First-principles data

| Compound | Symmetry | System | Method | Result |
|---|---|---|---|---|
| Bi$_2$Te$_3$O$_{12}$ | C2/c | element: O | r2SCAN | surface oxygen vacancy formation energy -0.01 eV |
| SrLa2O4 | Fd-3m | Ca on La's site | r2SCAN, against HSE06's band edges | acceptor CTL w.r.t. VBM 0.99 eV; distance of the deepest charge transition level from the closer band edge 0.99 eV |